First-principles data

crystal & space group & functional & result \\
\hline
MnRh5Al4 & P4/mmm & r2SCAN & second-order elastic constant C11 354 GPa; second-order elastic constant C12 134 GPa; second-order elastic constant C13 133 GPa; second-order elastic constant C33 343 GPa; second-order elastic constant C44 119 GPa; second-order elastic constant C66 119 GPa \\
Pt2Zn & #10 & r2SCAN & second-order elastic constant C44 58.6 GPa; second-order elastic constant C55 44.7 GPa; second-order elastic constant C66 90.2 GPa; second-order elastic constant C15 -27.1 GPa; second-order elastic constant C25 20.8 GPa; second-order elastic constant C35 -8.3 GPa \\